DFT-HSE06 gives the Hf$_{\mathrm{Al}}$–Si$_{\mathrm{Al}}$ center in α-Al$_{2}$O$_{3}$ [R-3c, No. 167] (charge -1, spin 1/2, about C3 symmetry, nucleus: O with 3 Al at 1.85 to 1.95 Å and 1 Si at 1.87 Å, 1.87 Å from the atom with the most spin, mean of 3 alike) (remark: this charge is never the stable one) a PAW-sphere p spin population of the atom of 0.054 electrons.

DFT-HSE06 gives the Ir$_{\mathrm{Zr}}$ defect in monoclinic ZrO$_{2}$ [P2$_{1}$/c, No. 14] (charge +3, spin 2, about C1 symmetry, nucleus: O with 1 Ir at 1.92 Å and 2 Zr at 2.15 to 2.16 Å, 1.92 Å from the atom with the most spin) a PAW-sphere p spin population of the atom of 0.110 electrons.

DFT-HSE06 gives the B$_{\mathrm{Mg}}$–V$_{\mathrm{O}}$ center in cubic MgO [Fm-3m, No. 225] (charge 0, spin 1/2, about Cs symmetry, nucleus: O with 5 Mg at 1.98 to 2.06 Å, 2.75 Å from the atom with the most spin) a PAW-sphere p spin population of the atom of 0.010 electrons.

DFT-HSE06 gives Hg on Al's site in wurtzite AlN [P63mc] (charge 0, spin 1/2, about C3v symmetry, nucleus: N with 3 Al at 1.83 to 1.87 Å and 1 Hg at 2.16 Å, 3.54 Å from the atom with the most spin, mean of 3 alike) a PAW-sphere p spin population of the atom of 0.042 electrons.

DFT-HSE06 predicts that the Al$_{\mathrm{Si}}$–Li$_{\mathrm{i}}$ center in alpha-quartz SiO$_{2}$ [P3$_{2}$21, No. 154] (charge -1, spin 1/2, about C1 symmetry, nucleus: O with 2 Si at 1.60 to 1.63 Å, 3.63 Å from the atom with the most spin) (remark: this charge is never the stable one) has a PAW-sphere p spin population of the atom of 0.016 electrons.

DFT-HSE06 predicts that Ni on Y's site in cubic Y2O3 [Ia-3] (charge -2, spin 1/2, on the Y site with 6 O at a mean 2.28 Å, about C1 symmetry, nucleus: O with 1 Ni at 2.01 Å and 3 Y at 2.22 to 2.31 Å, 2.01 Å from the atom with the most spin) has a PAW-sphere p spin population of the atom of 0.003 electrons.

DFT-HSE06 gives the Mg$_{\mathrm{Hf}}$–Ta$_{\mathrm{Hf}}$ center in ordered Hf$_{0.5}$Zr$_{0.5}$O$_{2}$ [Pc, No. 7] (polar orthorhombic phase, Hf and Zr in alternate (001) planes, charge 0, spin 1/2, about C1 symmetry, nucleus: O with 1 Mg at 2.10 Å, 1 Hf at 2.27 Å and 1 Zr at 2.28 Å, with the most spin) a PAW-sphere p spin population of the atom of 0.693 electrons.

DFT-HSE06 predicts that the Ga$_{\mathrm{In}}$–N$_{\mathrm{O}}$ center in bixbyite In$_{2}$O$_{3}$ [Ia-3, No. 206] (charge +2, spin 1/2, on the In site with 6 O at a mean 2.19 Å, about C1 symmetry, nucleus: O with 1 N at 1.36 Å and 2 In at 2.26 to 2.34 Å, 1.36 Å from the atom with the most spin) has a PAW-sphere p spin population of the atom of 0.168 electrons.

DFT-HSE06 predicts that the Ca$_{\mathrm{Hf}}$–N$_{\mathrm{O}}$ center in m-HfO$_{2}$ (charge +2, spin 1/2, on the O site with 3 Hf at a mean 2.08 Å, about C1 symmetry, nucleus: O with 1 N at 1.36 Å, 2 Hf at 2.12 to 2.40 Å and 1 Ca at 2.29 Å, 1.36 Å from the atom with the most spin) has a PAW-sphere p spin population of the atom of 0.089 electrons.

DFT-HSE06 gives the Al$_{\mathrm{Si}}$–F$_{\mathrm{O}}$ center in tetragonal HfSiO$_{4}$ [I4$_{1}$/amd, No. 141] (charge +1, spin 1/2, about C1 symmetry, nucleus: O with 1 Al at 1.79 Å and 2 Hf at 2.20 to 2.36 Å, with the most spin) a PAW-sphere p spin population of the atom of 0.661 electrons.

DFT-HSE06 predicts that the Al$_{\mathrm{Ga}}$–Zn$_{\mathrm{Ga}}$ center in wurtzite GaN [P6$_{3}$mc, No. 186] (charge 0, spin 1/2, about C1 symmetry, nucleus: N with 3 Ga at 1.95 Å and 1 Zn at 2.24 Å, with the most spin) has a PAW-sphere p spin population of the atom of 0.394 electrons.

DFT-HSE06 gives the Mg$_{\mathrm{Ge}}$ defect in quartz-type GeO$_{2}$ (charge +1, spin 3/2, about C2 symmetry, nucleus: O with 1 Ge at 1.75 Å and 1 Mg at 1.90 Å, 3.06 Å from the atom with the most spin, mean of 2 alike) (remark: a lower, rearranged state exists; the ground state is unsure) a PAW-sphere p spin population of the atom of 0.408 electrons.

DFT-HSE06 gives the Ga$_{\mathrm{Sn}}$–Zn$_{\mathrm{Sn}}$ center in cassiterite (SnO$_{2}$) (charge -2, spin 1/2, about Cs symmetry, nucleus: O with 1 Ga at 2.09 Å, 1 Sn at 2.14 Å and 1 Zn at 2.29 Å, with the most spin) a PAW-sphere p spin population of the atom of 0.736 electrons.

DFT-HSE06 predicts that the Rh$_{\mathrm{Ti}}$ defect in tetragonal SrTiO$_{3}$ [I4/mcm, No. 140] (charge 0, spin 1/2, about C1 symmetry, nucleus: O with 1 Rh at 1.93 Å, 1 Ti at 2.02 Å and 3 Sr at 2.65 to 2.75 Å, 1.93 Å from the atom with the most spin) (remark: some of the distortion may be the host's own) has a PAW-sphere p spin population of the atom of 0.083 electrons.

DFT-HSE06 predicts that the C$_{\mathrm{N}}$–C$_{\mathrm{N}}$ center in sinoite (Si$_{2}$N$_{2}$O) (charge -1, spin 1/2, about C1 symmetry, nucleus: N with 3 Si at 1.71 to 1.75 Å, 5.53 Å from the atom with the most spin) has a PAW-sphere p spin population of the atom of 0.007 electrons.

DFT-HSE06 gives the S$_{\mathrm{O}}$–V$_{\mathrm{Ga}}$ center in monoclinic Ga$_{2}$O$_{3}$ (charge 0, spin 1/2, on the Ga site with 4 O at a mean 1.84 Å and the O site with 3 Ga at a mean 1.87 Å, about C1 symmetry, nucleus: O with 1 S at 1.60 Å and 1 Ga at 2.02 Å, 1.6 Å from the atom with the most spin) (remark: a lower, rearranged state exists) a PAW-sphere p spin population of the atom of 0.095 electrons.

DFT-HSE06 gives the Hg$_{\mathrm{Si}}$ defect in beta-Si$_{3}$N$_{4}$ [P6$_{3}$/m, No. 176] (charge +1, spin 3/2, about C1 symmetry, nucleus: N with 2 Si at 1.71 to 1.73 Å and 1 Hg at 2.06 Å, 3.45 Å from the atom with the most spin) (remark: the ground state is unsure) a PAW-sphere p spin population of the atom of 0.449 electrons.

DFT-HSE06 predicts that the N$_{\mathrm{O}}$–W$_{\mathrm{In}}$ center in monoclinic InGaZnO$_{4}$ [P2/m, No. 10] (Ga and Zn ordered in rows, charge +1, spin 1/2, on the In site with 6 O at a mean 2.19 Å and the O site with 1 Ga and 3 In at a mean 2.15 Å, about Cs symmetry, nucleus: O with 1 Ga at 1.96 Å and 3 In at 2.18 to 2.22 Å, 4.09 Å from the atom with the most spin, mean of 2 alike) (remark: sensitive to the k-mesh) has a PAW-sphere p spin population of the atom of 0.006 electrons.

DFT-HSE06 gives the Na$_{\mathrm{Zn}}$–V$_{\mathrm{O}}$ center in wurtzite ZnO [P6$_{3}$mc, No. 186] (charge 0, spin 1/2, about Cs symmetry, nucleus: O with 4 Zn at 1.93 to 1.99 Å, 1.93 Å from the atom with the most spin, mean of 2 alike) (remark: this charge is never the stable one) a PAW-sphere p spin population of the atom of 0.024 electrons.